Simulation summary

Q: What does r2SCAN meta-GGA give for IrMnSrO<sub>6</sub> (P312)?
A: The crystallographic density D<sub>x</sub> is 5.99 g cm⁻³, the energy relative to competing phases is -20 meV atom⁻¹ and the cohesion energy is 5.04 eV atom⁻¹.

Q: What does r2SCAN meta-GGA give for K5Se3 (I4/m)?
A: The crystallographic density D<sub>x</sub> is 2.85 g cm⁻³, the energy relative to competing phases is 8 meV atom⁻¹ and the cohesion energy is 2.73 eV atom⁻¹.